rev-vdW-DF2 predicts that CH2CHCCH adsorbed on Ru(10-15) has a nearest surface Ru distance from adsorbate C of 2.10 Å, a longest C–H bond in the adsorbed species of 1.11 Å and a longest C–C bond in the adsorbed species of 1.45 Å.